Computed values

crystal  case  functional  result
gaseous Si3Cl8  name: octachlorotrisilane  ωB97M-V//ωB97X-D3(BJ)  change in the cation's energy on relaxing from the neutral's geometry -0.55 eV; change in the anion's energy on relaxing from the neutral's geometry -1.15 eV
gaseous RuOF3  name: trifluorooxoruthenium  ωB97M-V//ωB97X-D3(BJ)  change in the cation's energy on relaxing from the neutral's geometry -0.38 eV